Calculated properties

Within r2SCAN, Mg6AuGa5 (Cmmm, no. 65) is found to have a plasma energy of 8.82 eV, a vF,rms of 13.7 ×10⁵ m/s, an electrical resistivity times electron MFP of 8.99 ×10⁻¹⁶ Ω m², a minimum plasma frequency of 8.69 eV, an ωp,max of 8.90 eV and a ρ × λ (best axis) of 8.82 ×10⁻¹⁶ Ω m². Sc2CoPt (Fm-3m, no. 225) was studied in r2SCAN, where its shear modulus G equals 65.0 GPa, its Young's modulus (Y) equals 167 GPa, its Poisson ratio equals 0.28, its ρ equals 8.49 g/cc, its hydrostatic bulk modulus equals 127 GPa and its universal anisotropy equals 0.03. Within r2SCAN+rVV10, Cs4Sc3PaSe8 (R-3m, no. 166) is found to have a formation energy of -1.78 eV atom⁻¹. PtSe (R-3m, no. 166) was studied in r2SCAN+rVV10, where its DOS at the Fermi level equals 0.51 per eV per atom. Within r2SCAN, iron diselenide (Pa-3, no. 205) is found to have a mean Bader atomic volume of iron of 10.5 Å3 and a mean Bader atomic volume of selenium of 18.8 Å3. Within r2SCAN+rVV10, C4H12N2O8P2Zn2 (P-1, no. 2) is found to have a C45 of 0.7 GPa, a C46 of 5.5 GPa and a C56 of -5.2 GPa. Within r2SCAN with spin–orbit coupling, GaPSe4 (I-4) is found to have a r2SCAN band gap with spin-orbit coupling of 1.67 eV. Within r2SCAN, Na2LiIrO4 (P2/m) is found to have a maximum spin moment within an atomic sphere of 0.77 μ_B. Nd2MoTe3O12 (Pnma, no. 62) was studied in r2SCAN+rVV10 shifted to the HSE06 gap (remark: 4f levels left out), where its photon energy hν at the 1 per micron onset of direct absorption equals 4.49 eV, its computed absorption onset relative to the band gap equals 0.31 eV, its photon energy hν at the 10 per micron onset of direct absorption equals 4.73 eV, its absorption coefficient at 589 nm from direct transitions equals 0.00 per μm and its ideal solar cell efficiency for a 0.5 μm thick absorber with direct absorption only equals 0.0 %. CaCu2 (Imma, no. 74) was studied in r2SCAN, where its wavelength of the dip in R(λ) equals 720 nm and its reflectivity at the dip wavelength equals 62 %. CsBi(SeO4)2 (R-3, no. 148) was studied in r2SCAN shifted to the HSE06 gap with spin–orbit coupling, where its refractive index in the long-wavelength limit equals 1.80, its high-frequency dielectric constant equals 3.24, its real refractive index (589 nm) equals 1.84, its double refraction at long wavelengths equals 0.019, its birefringence at 589 nm equals 0.021 and its Abbe number Vd equals 26. La2Pd6Sn (P-3m1) was studied in r2SCAN, where its σ_abs/V for a small spherical nanoparticle in water at λ = 400–700 nm equals 16 μm²/μm³ and its σ_abs/V for a small spherical nanoparticle in water at λ = 700–1350 nm equals 5.7 μm²/μm³.